Simulation summary

polar orthorhombic (Pca21) HfO2 with Gd on 6.25% of the cation sites, Ce on 3.12% of the cation sites and compensating vacancies on 1.56% of the O sites, stress-free, one quasi-random Hf29Gd2CeO63 cell by DFT-LDA (remark: not checked against measurements) → mean optical permittivity 5.20
tetragonal P42/nmc ZrO2 with Ce substituting 12.5% of the cations, stress-free, one quasi-random Zr28Ce4O64 cell by DFT (r2SCAN) (remark: not checked against measurements) → mean optical permittivity 5.33